[r2SCAN+rVV10] Mo_5 cluster on the clean IrO₂(110) surface, energetically best arrangement flat on the substrate (remark: the thin slab distorts): shortest Mo-Mo distance within the cluster = 2.30 Å, shortest distance to a surface O atom = 1.94 Å, net Bader charge on the cluster = 4.16 e, net Hirshfeld spin moment on the cluster = 3.2 μB, adhesion energy against the free cluster frozen in this shape (positive if bound) = 18.49 eV